Calculated properties

Compound	Symmetry	Case	Functional	Surface energy γ [J m-2]
(11-20)-oriented RhNaSe2 surface	R-3m	film thickness 5.7 Å	r²SCAN	0.90